{"formula": "BaSr4Zn", "sg": "P4/mmm", "case": "(110) surface, 8.5 Å film", "xc": "r²SCAN+SOC", "surface energy [J/m²]": 0.38}
{"formula": "monoclinic HO2Yb", "xc": "DFT (PBEsol)", "volume [Å³ per atom]": 10.1}
{"formula": "Al2C4Nb5Ti", "sg": "No. 156", "case": "zirconium substitutional on niobium (site 2 of 5), 1/20 substitution", "xc": "SOGGA", "density of states within about 0.4 eV of the Fermi level [states/eV per atom]": 0.338}
{"formula": "BaGaPd2", "sg": "No. 194", "xc": "DFT (PBEsol)", "energy of formation [eV per atom]": -0.66}
{"formula": "ThOPo", "sg": "P4/nmm", "xc": "HISS", "calculated smallest direct gap [eV]": 1.447, "hole mass (harmonic mean over directions) [m_e]": 0.302}
{"formula": "FePt2", "sg": "I41/amd", "case": "(001) surface, 11.5 Å film", "xc": "DFT-LDA", "remark": "doubtful", "spin polarisation near the Fermi level [%]": -35.43}
{"formula": "CoGe4La2Pt", "sg": "No. 38", "xc": "DFT (PBEsol)", "density of states within about 0.2 eV of the Fermi level [states/eV per atom]": 0.494, "shear modulus (Hill average) [GPa]": 51.66, "Young's modulus (Hill average) [GPa]": 134.0, "Poisson's ratio (Hill average)": 0.297, "longitudinal speed of sound in a polycrystal [km/s]": 4.534, "transverse speed of sound in a polycrystal [km/s]": 2.437}
{"formula": "CoPdTi4", "sg": "No. 123", "xc": "r²SCAN+rVV10", "net moment [μB per atom]": 0.10}
{"formula": "ordered PbS0.4Se0.6", "sg": "No. 12", "case": "neutral lead on the sulfur site, 30-atom host supercell, chemical potentials taken from the elemental phases", "xc": "mBEEF", "remark": "doubtful: it includes the strain energy of another functional's geometry", "defect formation energy [eV]": 3.07}
{"formula": "Rb2OsF6", "sg": "Fm-3m", "case": "(111) surface, 14.9 Å film", "xc": "r²SCAN+D3(BJ)-ATM", "remark": "doubtful: the cells may be in different spin or electronic states, so their differences needn't come from the stated change", "surface energy [J/m²]": 0.08}
{"formula": "Hf2TiNbN4", "sg": "I-4m2", "case": "neutral Hf vacancy (site 1 of 2), 32-atom cell, from the pure elements", "xc": "DFT (PBEsol)", "defect formation energy [eV]": 2.85}
{"formula": "Ca4PBr5", "sg": "C2/m", "case": "(010) surface, 6.2 Å film", "xc": "DFT (r2SCAN)", "electron affinity [eV]": 2.65}
{"formula": "Ga6MgZr", "sg": "No. 123", "xc": "DFT-LDA", "density of states within about 0.4 eV of the Fermi level [states/eV per atom]": 0.371}
{"formula": "Cu2HgSe4Sn", "sg": "No. 38", "xc": "v2-sregTM", "density of states within about 0.4 eV of the Fermi level [states/eV per atom]": 0.312}
{"formula": "GaHfNi2", "sg": "No. 225", "case": "(110) surface plane, 8.5 Å thick", "xc": "DFT (r2SCAN)", "mean distance to the nearest neighbour [Å]": 2.524, "distance between the film's outermost nuclei [Å]": 6.636, "shortest distance between two atoms [Å]": 2.501}
{"formula": "LaBiAl2O6", "sg": "R3", "case": "Sn substituting for Bi, 1 in 4", "xc": "hybrid DFT (HSE06)", "calculated widest gap near the Fermi level [eV]": 1.551, "calculated gap between filled and empty levels [eV]": 1.248, "net spin moment of the cell [μB]": 1, "largest spin moment on one atom [μB]": 0.245}